Calculated properties

Calculations on PH3 on Al/Rh-terminated RhAl(110) with optB88-vdW//rev-vdW-DF2 (remark: the same calculation in rev-vdW-DF2 missed its lab check on binding energies) yield a Gibbs free energy change on adsorption (harmonic) at 200 °C and 10 Pa of -0.36 eV, a Gibbs free energy change on adsorption (harmonic) at 300 °C and 10 Pa of -0.14 eV and a Gibbs free energy change on adsorption (harmonic) at 400 °C and 10 Pa of 0.09 eV.
With ωB97X-D3(BJ), we obtain for gaseous SiCl3(OAc) (name: (acetato)trichlorosilane) a largest angle subtended at Si by Cl and O of 155 deg and an O–Si–O angle of 50 deg.
Calculations on the gas-phase ion-pair formation e⁻ + TiO(OH) → TiO⁺ + OH⁻ + e⁻ with r²SCAN-D4//ωB97X-D3(BJ) (remark: not checked against measurements) yield an Eth (thermochemical, 0 K) of 9.94 eV.
With DD-RSH-CAM, we obtain for Mo replacing Zr in polar orthorhombic ZrO2 a nearest-neighbour distance dNN of Mo (neighbour: O), charge +2 of 1.74 angstrom, a displacement of Mo from the lattice site in charge state +2 of 0.14 angstrom, a nearest-neighbour distance dNN of Mo (neighbour: O), charge +1 of 1.88 angstrom, a displacement of Mo from the lattice site in charge state +1 of 0.04 angstrom, a nearest-neighbour distance dNN of Mo (neighbour: O), charge 0 of 2.02 angstrom and a displacement of Mo from the lattice site in charge state 0 of 0.05 angstrom.